First-principles data

When MgTi5Rh6 in Immm, #71 is calculated with r2SCAN, the electric field gradient Vzz at Mg is -0.29 ×10²¹ V/m², the Mg quadrupolar asymmetry parameter ηQ is 0.14, the magnitude of e²qQ/h at the Mg site is 1.42 MHz and the highest NQR transition frequency for Mg is 0.423 MHz.
When C34H28CoN4O10 in P-1, #2 is calculated with r2SCAN+rVV10, the net magnetic moment μ is 0.0 μ_B/atom.
We ran r2SCAN on Sr2Pd5Ga4 in Fmmm, #69 (remark: metallic, and in good metals electrons carry most of the heat) and found that its K/μ is 2.50, its speed of sound (longitudinal) is 4.22 km/s, its speed of sound (transverse waves) is 2.16 km/s, its average acoustic velocity is 2.42 km/s, its characteristic Debye temperature Θ is 266 K and its amorphous limit of the lattice thermal conductivity is 0.65 W/(m K).
We ran r2SCAN on ScMgIrPt in F-43m and found that its ωp is 3.82 eV, its Fermi velocity vF (rms) is 6.16 ×10⁵ m/s and its ρ0λ product is 22.9 ×10⁻¹⁶ Ω m².
We ran r2SCAN on TaIrGe in F-43m, #216 and found that its K/μ is 2.52, its speed of sound (longitudinal) is 4.89 km/s, its speed of sound (transverse waves) is 2.49 km/s, its average acoustic velocity is 2.79 km/s, its characteristic Debye temperature Θ is 318 K and its amorphous limit of the lattice thermal conductivity is 0.80 W/(m K).
We ran r2SCAN+rVV10 on NaTcH2Cl8 in C2/m, #12 and found that its site-projected magnetic moment of Tc is 1.48 μ_B.
We ran r2SCAN on La4Ce3NdN8 in R-3m, #166 and found that its heat of formation is -1.6 eV atom⁻¹.
When PdAu3Zn4 in Pmma, #51 is calculated with r2SCAN, the average atomic basin volume of palladium from Bader analysis is 17.2 Å³, the average atomic basin volume of gold from Bader analysis is 19.7 Å³ and the average atomic basin volume of zinc from Bader analysis is 11.3 Å³.
We ran r2SCAN on Hf3InB in Pm-3m, #221 and found that its minimum hafnium–boron bond distance d_min is 2.29 Å and its minimum hafnium–indium bond distance d_min is 3.24 Å.
When Cs2La2CeSe6 in C2/m, #12 is calculated with r2SCAN+rVV10, the heat of formation is -2.0 eV atom⁻¹.
When Co(ClO4)2 (cobalt perchlorate) in R-3, #148 is calculated with r2SCAN+rVV10, the E above hull is 195 meV atom⁻¹, the cohesive energy is 2.96 eV atom⁻¹ and the volumetric mass density is 3.11 g cm⁻³. As measured, Co(ClO4)2 (R-3m) has a density of 2.95 g/cm³.
We ran r2SCAN+U on Tl2Cu3CrF12 in C2/m, #12 and found that its site-projected magnetic moment of Cr is 2.33 μ_B.
We ran r2SCAN+rVV10 on C21H15ClO2S in P-1, #2 and found that its density of states effective mass for electrons is 7.1 m0, its CB effective density of states at 300 K is 4.8e+20 cm⁻³, its energy offset of the second conduction band from the first is 0.13 eV, its valence-band hole effective mass is 3.2 m0, its valence-band density-of-states effective mass is 3.1 m0 and its 300 K effective density of valence-band states NV is 1.4e+20 cm⁻³.
We ran r2SCAN on Au4GaSn in C2/m, #12 and found that its L* value is 86, its CIELAB red-green coordinate a* is -1, its CIELAB yellow-blue coordinate b* is 1 and its C*ab is 1.
We ran r2SCAN on Ba2Mg3InGe4 in P-4m2, #115 and found that its Ge 4s orbital occupancy per atom is 1.7, its occupied Ge 4s band centre relative to EF is -8.34 eV, its Ge 4p orbital occupancy per atom is 3.8 and its occupied Ge 4p band centre relative to EF is -2.27 eV.
When NpAl2 in Fd-3m, #227 is calculated with r2SCAN, the interband ε2 at 3 eV is 17 and the interband ε2 at 5 eV is 9.1.
When Y8SiTe4Se3 in R-3m is calculated with r2SCAN+rVV10, the bulk modulus B is 72 GPa.
We ran r2SCAN on Ta2AuAl in Pmmm, #47 and found that its wavelength of the dip in R(λ) is 530 nm and its dip reflectance is 50 %.
When Na2Cr(CO3)(PO4) in P21/m is calculated with r2SCAN+U, the electron band mass is 5.80 m0.
When RbNpV2O8 in C2/m, #12 is calculated with r2SCAN, the E above hull is 21 meV atom⁻¹, the cohesive energy is 5.85 eV atom⁻¹, the volumetric mass density is 4.10 g cm⁻³ and the energy of formation including the spin-orbit interaction is -2.763 eV atom⁻¹.
We ran r2SCAN on MgRh6Zn in C2/m, #12 and found that its average Bader charge of Mg is 1.61 e, its average Bader charge of Rh is -0.35 e and its average Bader charge of Zn is 0.50 e.
We ran r2SCAN on Y6Fe2Sn in Immm, #71 and found that its resistivity–mean free path product along the worst axis is 63.1 ×10⁻¹⁶ Ω m² and its current spin polarization is 17 %.
When CsAg2NbBr8 in P-1 is calculated with r2SCAN+rVV10, the electric field gradient Vzz at Nb is 3.24 ×10²¹ V/m², the Nb quadrupolar asymmetry parameter ηQ is 0.72, the magnitude of e²qQ/h at the Nb site is 25.1 MHz and the highest NQR transition frequency for Nb is 4.00 MHz.
When Co2FeSi in Fm-3m is calculated with r2SCAN, the interband ε2 at 0.5 eV is 1.5, the interband ε2 at 0.75 eV is 0.49, the interband ε2 at 1 eV is 0.33, the interband ε2 at 1.25 eV is 0.29, the interband ε2 at 1.5 eV is 2.5 and the interband ε2 at 2 eV is 22.